Calculated properties

Compound, Space group, Theory, Result
BaHgBe2F8, C2/m, r²SCAN, electron effective mass for density of states calculations 1.1 mₑ; effective density of states at the conduction band edge at 300 K 3.1e+19 cm^-3; energy offset of the second conduction band from the first 3.38 eV; valence-band hole effective mass 13 mₑ; hole density-of-states effective mass 20 mₑ; N_v at 300 K 2.2e+21 cm^-3
ZnGaF5, Immm, r²SCAN, electron effective mass for density of states calculations 0.46 mₑ; effective density of states at the conduction band edge at 300 K 7.8e+18 cm^-3; valence-band hole effective mass 2.1 mₑ; hole density-of-states effective mass 3.6 mₑ; N_v at 300 K 1.7e+20 cm^-3; splitting of the top two valence bands 0.53 eV
Rb2Tl2PtO6, C2/m, r²SCAN, electron effective mass for density of states calculations 0.61 mₑ; effective density of states at the conduction band edge at 300 K 1.2e+19 cm^-3; energy offset of the second conduction band from the first 1.81 eV; valence-band hole effective mass 2.7 mₑ; hole density-of-states effective mass 4.6 mₑ; N_v at 300 K 2.5e+20 cm^-3
NiP4O11, P-1, r²SCAN+U, electron effective mass for density of states calculations 10 mₑ; effective density of states at the conduction band edge at 300 K 8.1e+20 cm^-3; separation between the lowest conduction band and the next one of the same spin 0.00 eV; separation between the spin-up and spin-down conduction band minima 0.85 eV; valence-band hole effective mass 4.4 mₑ; hole density-of-states effective mass 4.0 mₑ
SrVF7, P21/m, r²SCAN, electron effective mass for density of states calculations 26 mₑ; effective density of states at the conduction band edge at 300 K 3.4e+21 cm^-3; energy offset of the second conduction band from the first 0.00 eV; valence-band hole effective mass 6.0 mₑ; hole density-of-states effective mass 5.7 mₑ; N_v at 300 K 3.4e+20 cm^-3
HgIrF6, R-3, r²SCAN, electron effective mass for density of states calculations 23 mₑ; effective density of states at the conduction band edge at 300 K 2.8e+21 cm^-3; separation between the lowest conduction band and the next one of the same spin 1.04 eV; valence-band hole effective mass 5.9 mₑ; hole density-of-states effective mass 7.1 mₑ; N_v at 300 K 4.7e+20 cm^-3
Zn4P6ON12, I-43m, r²SCAN, electron effective mass for density of states calculations 1.5 mₑ; effective density of states at the conduction band edge at 300 K 4.8e+19 cm^-3; energy offset of the second conduction band from the first 1.22 eV; valence-band hole effective mass 2.5 mₑ; hole density-of-states effective mass 8.6 mₑ; N_v at 300 K 6.4e+20 cm^-3
C26H22N4O2, P-1, r²SCAN+rVV10, electron effective mass for density of states calculations 7.5 mₑ; effective density of states at the conduction band edge at 300 K 5.2e+20 cm^-3; energy offset of the second conduction band from the first 0.00 eV; hole density-of-states effective mass 22 mₑ; N_v at 300 K 2.6e+21 cm^-3; splitting of the top two valence bands 1.49 eV